Simulation summary

Crystal	Case	Functional	Remark	Thermodynamic energy threshold E_thr at 0 K [eV]
gas-phase dissociative electron attachment e⁻ + S(OEt)2 → S(OEt) + OEt⁻	-	CCSD(T)//ωB97X-D3(BJ)	not checked against measurements	1.10
gas-phase ion-pair formation e⁻ + V(NtBu)H3 → VH3⁻ + NtBu⁺ (rearranged) + e⁻	-	CCSD(T)//ωB97X-D3(BJ)	not checked against measurements; some of this molecule's thresholds have a large triples correction	9.64
the gas-phase dissociative ionization e⁻ + ZrF4(NH3) → ZrF4⁺ + NH3 + 2 e⁻	-	CCSD(T)//ωB97X-D3(BJ)	not checked against measurements	15.10
gas-phase dissociative ionization e⁻ + NiCl2(tmeda) → NiCl2⁺ + tmeda + 2 e⁻	tmeda: tetramethylethylenediamine	r2SCAN-D4//ωB97X-D3(BJ)	not checked against measurements; a ground state's spin is unsure	13.66
gas-phase dissociative electron attachment e⁻ + YCl3(NMe3) → YCl2(NMe3) + Cl⁻	-	PBE0-D3(BJ)//ωB97X-D3(BJ)	not checked against measurements	2.15
OsCl4⁻ formation by electron attachment to gas-phase OsOCl4 with loss of a neutral oxygen atom	-	CCSD(T)//ωB97X-D3(BJ)	not checked against measurements; a large triples correction	0.66
gas-phase dissociative ionization e⁻ + VCl3(OtBu) → VCl2(OtBu)⁺ + Cl + 2 e⁻	-	ωB97M-V//ωB97X-D3(BJ)	not checked against measurements	11.35
gas-phase dissociative electron attachment e⁻ + P(NH2)(NHtBu)2 → P(NHtBu)2⁻ + NH2	-	B2GP-PLYP-D3(BJ)//ωB97X-D3(BJ)	not checked against measurements	2.79
the gas-phase dissociative ionization e⁻ + BCl2(NiPr2) → BCl(NiPr2) + Cl⁺ + 2 e⁻	-	r2SCAN-D4//ωB97X-D3(BJ)	not checked against measurements	17.91
gas-phase dissociative ionization e⁻ + GaMe3(thf) → GaMe3 + THF⁺ + 2 e⁻	thf: tetrahydrofuran	ωB97M-V//ωB97X-D3(BJ)	not checked against measurements	9.85
F⁻ + WCl4⁺ ion-pair channel of gas-phase WFCl4 under electron impact	-	CCSD(T)//ωB97X-D3(BJ)	not checked against measurements	9.08
gas-phase dissociative electron attachment e⁻ + TiCl3(hfac) → TiCl2(hfac) + Cl⁻	hfac: hexafluoroacetylacetonato	PBE0-D3(BJ)//ωB97X-D3(BJ)	not checked against measurements	-0.62